r²SCAN run on Al5Ga in C2, #5 (remark: doubtful: the cell and its end members may not have kept one structure) finished: energy of mixing from Ga and Al in the R-3m structure = -33.91 meV/atom